DFT (r2SCAN) predicts that Ca₇MgZn₂ (I4/mmm, #139) has a net spin moment of 0.26 μB per atom.
DFT (r2SCAN) predicts that V₆RuGe (Pm3̄, #200) has a ratio of absorption cross-section to particle volume for a small sphere suspended in water at wavelengths of 400 to 700 nm of 11 μm²/μm³ and a ratio of absorption cross-section to particle volume for a small sphere suspended in water at wavelengths of 700 to 1350 nm of 2.7 μm²/μm³.
DFT (r2SCAN) gives La₂Rh₅Zn₁₂ (R3̄m, #166) a ρλ along the worst axis of 24.2 ×10⁻¹⁶ Ω m².
hybrid DFT (HSE06) gives RbLiNbCl₆ (P3̄1c, #163) a calculated energy band gap of 1.69 eV.
r2SCAN shifted to the HSE06 gap gives Sr₂HfO₄ (Pbam, #55) a n_∞ of 1.89, a high-frequency relative permittivity of 3.59, an index of refraction at 589 nm of 1.92, a long-wavelength Δn of 0.044, a birefringence at a wavelength of 589 nm of 0.048 and an Abbe coefficient of 44.
DFT (r2SCAN) gives AmPd2 (Fd-3m) a volume per atom of 19.3 Å3/atom.
DFT (r2SCAN) predicts that Al₂W₃O₁₂ (Pbcn, #60) has a shear modulus μ of 42.5 GPa, a tensile modulus of 101 GPa, a Poisson's ratio ν of 0.19, a density of 5.06 g/cm³, a bulk modulus of 52.3 GPa and a universal anisotropy factor A_U of 0.38. Measurements on it find a density of 5080 kg/m³.
r2SCAN+rVV10 shifted to the HSE06 gap predicts that (NH₄)₂SnF₆ (P3̄m1, #164) has a direct-transition absorption onset at α = 1 × 10⁴ cm⁻¹ of 8.05 eV, a calculated offset of the absorption onset above the band gap of 0.20 eV, a direct-transition absorption onset at α = 10 × 10⁴ cm⁻¹ of 8.43 eV, a linear absorption coefficient (direct transitions, 589 nm) of 0.00 per μm and a maximum theoretical PV efficiency for a 0.5-micrometer-thick absorber (direct absorption only) of 0.0 %.
DFT (r2SCAN) gives La2CoCu (P21/m) a C44 of 16.4 GPa, a C55 of 10.8 GPa, a C66 of 19.7 GPa, a C15 of -3.8 GPa, a C25 of -1.5 GPa and a C35 of 0.0 GPa.
DFT (r2SCAN) predicts that CoMnN₂ (I4̄2d, #122) has a shear modulus μ of 58.5 GPa, a tensile modulus of 157 GPa, a Poisson's ratio ν of 0.35, a density of 5.74 g/cm³, a bulk modulus of 170 GPa and a universal anisotropy factor A_U of 1.1.
DFT (r2SCAN) predicts that Nb₂Ni₂Au (P4/mbm, #127) has a ratio of absorption cross-section to particle volume for a small sphere suspended in water at wavelengths of 400 to 700 nm of 9.6 μm²/μm³ and a ratio of absorption cross-section to particle volume for a small sphere suspended in water at wavelengths of 700 to 1350 nm of 4.2 μm²/μm³.
r2SCAN+rVV10 predicts that RbNaHfS₃ (C2/c, #15) has a main component V_zz of the EFG tensor at Rb of 3.12 ×10²¹ V/m², a Rb-site field-gradient asymmetry parameter of 0.68, an absolute value of eQV_zz/h at the rubidium nucleus of 10.1 MHz, a Rb NQR frequency ν_NQR (highest line) of 5.41 MHz, a main component V_zz of the EFG tensor at Na of -0.32 ×10²¹ V/m² and a Na-site field-gradient asymmetry parameter of 0.65.